Calculated properties

Y6GaBCPb in P4mm by GGA-PBE (remark: doubtful: it includes the strain energy of another functional's geometry) => energy relative to the composition-weighted average of Y6GaB2Pb and Y6GaC2Pb in their P4/mmm forms -3.718 meV per atom